Computed values

- TaSi (Cmmm, No. 65): r²SCAN compression modulus 188 GPa
- Cu2NiRu2 (Immm, No. 71): SevenNet-0 (machine-learned potential) (remark: doubtful: it relaxed to a cell whose proportions differ from the given one's by over 8%) atomic volume 12.5 Å^3/atom